r2SCAN+rVV10 on rescaled PBEsol geometries run on scandium trialuminide, loosely packed step along the [11-2] direction on the (111) facet, L12 structure, unreconstructed, one layer high (remark: this method missed its lab check) finished: ratio of step energies (this one's per length to that of the A step (close-packed, with a square microfacet)) = 1.58
LDA on rescaled PBEsol geometries run on copper (Fm-3m), loosely packed step along the [11-2] direction on the (111) facet, 1 ML high, unreconstructed (remark: the same calculation in r2SCAN+rVV10 missed its lab check) finished: step energy per unit length relative to that of the close-packed B step (triangular microfacet), as a ratio = 1.17, line energy of an isolated step (extrapolated from terraces 5.0 to 12.6 Å wide) = 149.6 meV/Å